Within r2SCAN, AuGaO2 (R-3m) (at 600 K) is found to have a cubic forces at classical thermal displacements percent of harmonic of 23, a four phonon percent of heat carrying phonons scattering of 18 and a tunnelling percent of conductivity of 3.

Within r2SCAN, SrMnN2 (P21/c) (at 300 K) is found to have a cubic forces at classical thermal displacements percent of harmonic of 18, a four phonon percent of heat carrying phonons scattering of 9 and a tunnelling percent of conductivity of 13.